With r2SCAN+rVV10//rev-vdW-DF2, we obtain for the reaction Al(EtCp)(CH3)* → Al(CH3)* + (EtCp)* on Al/Ru-terminated RuAl(110) (remark: this method puts whole depositions too far uphill; an adsorbate's ring lies on the surface, and has nearly left its metal; the slab's lower magnetic state isn't used) a reaction energy E_rxn, non-interacting separate adsorbates of -0.54 eV.

Calculations on a C atom (in CH3AlCl; bonded to 3 H and Al) of reacted AlMe2Cl (split into CH3AlCl (on Ga and N) and CH3 (on Ga)) on clean GaN(10-10) (surface coverage 1.01 nm⁻²) with HSE06 ΔSCF on r2SCAN+rVV10 geometries (remark: its lab check passed, but had no case like this; other products may be lower) yield a binding energy Eb of the carbon 1s level with respect to the vacuum level of the surface without adsorbates (calibrated to one measured line) of 288.40 eV.

With GGA-PBEsol, we obtain for the band of the bend of OH bonded to two Hf (mixed with the skeletal bend at Mo bonded to five F and two O; symmetric Mo-F stretch of F bonded to Hf and Mo; the lower in wavenumber of 2 such; one mode per cell) at the reacting site before the step O-MoF5* + H2O → O-MoF4(OH)* + HF (earlier: MoF6 binds at O-H and loses F as HF) on HfO2(-111) (monoclinic, hydroxylated, terminal OH 2.3/nm², bridging OH 2.3/nm²) (1.3 nm² supercell) (remark: such values missed their lab check in r2SCAN+rVV10; other bonds also changed, which the equation doesn't show; less sure, as it couples to atoms that were held) a harmonic frequency of 347 1/cm.

Calculations on the etch step (*Si)2SiF2 + Cl2(g) → (*Si)SiClF2 + *SiCl (Cl2 breaking the Si-Si back bond; once the site has reacted with 1 F2) on Si(100)-2×1 with the dangling bond of every dimer atom saturated by one F (1.18 nm² supercell) with rev-vdW-DF2//r2SCAN+rVV10 (remark: not checked against measurements; the molecule's second half may instead land elsewhere or escape) yield a ΔE_rxn from isolated reactants to product of -2.34 eV.